Simulation summary

- aminated monoclinic HfO2(001) with 3.8 × 10¹⁴ cm⁻² bridging NH2 and 3.8 × 10¹⁴ cm⁻² bridging OH, surface Hf atom (bonded to 6 O, and to O of the adsorbate; 1.6 Å below the adsorbate-free surface's top heavy atom) beside reacted acetic acid (split into C2H3O2 (on Hf) and H (on N)), adsorbate coverage of 0.95 per nm²: r2SCAN+rVV10 (remark: the surface is metastable, as it has a lower form; other products may be lower) smallest bonded Hf–O distance 2.03 Å, Hf-O bond length (max) 2.25 Å, bond length between surface Hf and adsorbate O 2.27 Å